Calculated properties

r²SCAN run on ordered Hf₀.₅Ti₀.₅O₂ (Pnc2) finished: mass per unit volume = 7.13 g/cm3, decomposition energy (negative if stable) = 26 meV per atom, cohesive energy (E_coh) = 7.27 eV atom⁻¹; vs experimental value: Hf0.5Ti0.5O2 (Pbcn): density 7.21 g/cm³
r²SCAN run on Ba₂MnSb₂O (I4̄m2) finished: enthalpy of formation = -1.36 eV atom⁻¹